{"formula": "MgCN2", "case": "(11-20) thin film, thickness of about 8 Å, with substitution of the outermost Mg by Ba", "xc": "EV93", "CBM depth below vacuum [eV]": 1.20}
{"formula": "MgCu2Se2", "case": "(11-20) film, about 8 Å thick (on the ordered crystal's own axes), with S for the outermost Se", "xc": "HSE12", "CBM depth below vacuum [eV]": 3.30}
{"formula": "Na3Ba3AsSb2", "case": "(10-10) thin film, film thickness ~7 Å, plane indexed on the ordered lattice, Sr replacing the outermost Ba atoms", "xc": "PBEsol+D3", "CBM depth below vacuum [eV]": 2.49}
{"formula": "InGa2AlP4", "sg": "P3m1, No. 156", "case": "(11-20) surface, 5.9 Å slab", "xc": "BLYP+D3(BJ)", "CBM depth below vacuum [eV]": 3.98}
{"formula": "rock-salt ZnO", "sg": "Fm-3m", "case": "(110) surface, 7.6 Å film", "experiment": "ZnO (wurtzite, P63mc): electron affinity 4.35 eV", "xc": "HSE03", "CBM depth below vacuum [eV]": 4.87}
{"formula": "HfS2", "case": "atomically thin sheet", "xc": "HSE06 hybrid DFT", "CBM depth below vacuum [eV]": 5.09}
{"formula": "CsCdBiBr6", "sg": "P312, No. 149", "case": "(11-20) surface, 10.9 Å slab", "xc": "r2SCAN meta-GGA", "CBM depth below vacuum [eV]": 3.65}
{"formula": "CdI2", "case": "Hg substituting for Cd in a sheet, 1 in 12", "xc": "vdW-DF2", "CBM depth below vacuum [eV]": 4.82}